{"formula": "Al2MgO4 spinel", "xc": "DFT-LDA", "calculated least direct gap [eV]": 5.53}
{"formula": "La2NBr2F", "sg": "Ibam", "xc": "hybrid DFT (HSE06)", "calculated least direct gap [eV]": 3.87, "calculated band gap with spin-orbit coupling [eV]": 3.84, "density [g/cm³]": 5.82, "energy above competing phases [meV/atom]": -42}
{"formula": "Bi4S5Se", "sg": "R-3m", "xc": "r²SCAN+rVV10", "calculated least direct gap [eV]": 0.94}
{"formula": "Cd2P4SiSn", "sg": "I-4", "xc": "hybrid DFT (HSE06)", "calculated least direct gap [eV]": 2.03}
{"formula": "In2O(PO4)", "sg": "P-1", "xc": "hybrid DFT (HSE06)", "calculated least direct gap [eV]": 3.59, "calculated band gap with spin-orbit coupling [eV]": 3.34}
{"formula": "ilmenite-type CuO3V", "sg": "R-3", "xc": "DFT (r2SCAN)", "calculated least direct gap [eV]": 0.75}
{"formula": "marcasite-type OsP2", "xc": "hybrid DFT (HSE06)", "calculated least direct gap [eV]": 1.86, "calculated band gap with spin-orbit coupling [eV]": 1.36, "experiment": "optical gap 1.2 eV (ceramic, 298 K, diffuse reflectance)"}
{"formula": "barite-type BaO4Se", "xc": "hybrid DFT (HSE06)", "calculated least direct gap [eV]": 6.20}